First-principles data

* amorphous InGaZnO_x (In/Ga/Zn molar ratio 1/2/1), Ga atom (bonded to 4 O at 1.84 to 1.87 Å) (the higher in coupling of 2 such), pristine structure from quench run 7: HSE06 on r²SCAN geometries (remark: such values missed their lab check; a learned potential made the glass) ⁷¹Ga QCC (C_Q) 11.7 MHz
* gallium zinc oxide (amorphous, 2 Ga per 1 Zn), Ga atom (bonded to 4 O at 1.88 to 1.94 Å), pristine structure from quench run 3: HSE06 on r²SCAN geometries (remark: such values missed their lab check; a learned potential made the glass) ⁷¹Ga QCC (C_Q) 21.6 MHz
* a-InGaZnO₄ (cooling rate 3 K/ps), Ga atom (bonded to 6 O; 3.77 Å from the defect) at interstitial H (charge -1; as H on metal; nearest metals In at 1.8 Å, Zn at 2.5 Å, Ga at 2.9 Å, In at 3.1 Å and Ga at 3.1 Å): LAK on r²SCAN geometries (remark: such values missed their lab check; a learned potential made the glass; usually not the lowest form at this charge; includes a lasting rearrangement of the glass) ⁷¹Ga QCC (C_Q) 10.6 MHz
* amorphous In-Ga oxide (In:Ga = 1:1), Ga atom (bonded to 4 O; 2.39 Å from the defect) at an O vacancy with one H 3.7 Å away (charge -1; as H on metal; the missing O was bonded to 1 In and 2 Ga; the metals nearest to the vacant site are In at 1.5 Å, In at 2.0 Å, In at 2.4 Å, In at 3.3 Å and Ga at 3.3 Å): LAK on r²SCAN geometries (remark: such values missed their lab check; a learned potential made the glass; it may ionize in a larger cell; metals trap two of the electrons, and in HSE06 such forms are almost never as stable as charge +1) ⁷¹Ga QCC (C_Q) -11.5 MHz
* Ga₂O₃ with an amorphous structure, Ga atom (bonded to 4 O; 3.45 Å from the defect) at an O vacancy holding two H (charge 0; as two H on metals; the missing O was bonded to 3 Ga; nearest metals Ga at 1.7 Å, Ga at 2.1 Å, Ga at 2.9 Å, Ga at 3.2 Å and Ga at 3.5 Å): r2SCAN (remark: such values missed their lab check; a learned potential made the glass) ⁷¹Ga QCC (C_Q) 20.4 MHz, quadrupolar asymmetry parameter ηQ 0.86
* gallium zinc oxide (amorphous, 5 Ga per 1 Zn), Ga atom (bonded to 5 O at 1.86 to 2.13 Å), pristine structure from quench run 6: HSE06 on r²SCAN geometries (remark: such values missed their lab check; a learned potential made the glass) ⁷¹Ga QCC (C_Q) -20.4 MHz
* indium gallium oxide (amorphous, 1 In per 5 Ga), Ga atom (bonded to 4 O and 1 H; to 5 O without the defect; 2.02 Å from the defect) at an O vacancy holding two H (charge +2; as one H on metal and a hydroxyl; the missing O was bonded to 3 Ga; nearest metals Ga at 1.8 Å, Ga at 2.1 Å, Ga at 2.1 Å, Ga at 3.1 Å and Ga at 3.6 Å): HSE06 on r²SCAN geometries (remark: such values missed their lab check; a learned potential made the glass) ⁷¹Ga QCC (C_Q) -30.2 MHz
* amorphous In-Ga-Zn oxide (In:Ga:Zn = 5:1:3), Ga atom (bonded to 4 O; 3.32 Å from the defect) at interstitial H (charge -1; as H on metal; nearest metals Zn at 1.7 Å, In at 1.9 Å, In at 2.7 Å, In at 3.3 Å and Ga at 3.3 Å): HSE06 on r²SCAN geometries (remark: such values missed their lab check; a learned potential made the glass; usually not the lowest form at this charge) ⁷¹Ga QCC (C_Q) -14.5 MHz
* amorphous In-Ga-Zn oxide (In:Ga:Zn = 2:3:1), Ga atom (bonded to 5 O at 1.85 to 2.03 Å), defect-free, quenched sample 3: r2SCAN (remark: such values missed their lab check; a learned potential made the glass) ⁷¹Ga QCC (C_Q) 19.7 MHz, quadrupolar asymmetry parameter ηQ 0.60
* amorphous InGaZnO_x (In/Ga/Zn molar ratio 1/4/1), Ga atom (bonded to 5 O; to 4 O without the defect; 3.70 Å from the defect) at an O vacancy (charge 0; the missing O was bonded to 3 Ga; nearest metals Ga at 1.5 Å, Ga at 1.6 Å, Ga at 2.6 Å, Ga at 3.5 Å and Zn at 3.5 Å): LAK on r²SCAN geometries (remark: such values missed their lab check; a learned potential made the glass) ⁷¹Ga QCC (C_Q) -32.3 MHz
* indium gallium oxide (amorphous, 1 In per 2 Ga), Ga atom (bonded to 5 O; 2.64 Å from the defect) at an O vacancy holding two H (charge +2; as one H on metal and a hydroxyl; the missing O was bonded to 3 Ga; nearest metals Ga at 1.8 Å, Ga at 2.3 Å, Ga at 2.7 Å, Ga at 3.0 Å and Ga at 3.0 Å): r2SCAN (remark: such values missed their lab check; a learned potential made the glass; the sign means little, as η is near 1) ⁷¹Ga QCC (C_Q) 8.4 MHz, quadrupolar asymmetry parameter ηQ 0.98
* indium gallium oxide (amorphous, 2 In per 1 Ga), Ga atom (bonded to 4 O; 3.46 Å from the defect) at an O vacancy (charge +2; the missing O was bonded to 1 In and 2 Ga; nearest metals Ga at 2.6 Å, In at 2.7 Å, In at 2.9 Å, Ga at 2.9 Å and Ga at 3.5 Å): r2SCAN (remark: such values missed their lab check; a learned potential made the glass; includes a lasting rearrangement of the glass; the sign means little, as η is near 1) ⁷¹Ga QCC (C_Q) -16.4 MHz, quadrupolar asymmetry parameter ηQ 0.98